First-principles data

- Ag<sub>3</sub>Ni (Cmmm): DFT-PBE Hill-averaged shear modulus G<sub>H</sub> 35.08 GPa, aggregate Young's modulus Y (VRH) 95.07 GPa, ν<sub>VRH</sub> 0.355, polycrystalline P-wave velocity 3.973 km/s, transverse sound velocity v<sub>t</sub> of the polycrystalline aggregate 1.883 km/s, Debye temperature from elastic constants 250.1 K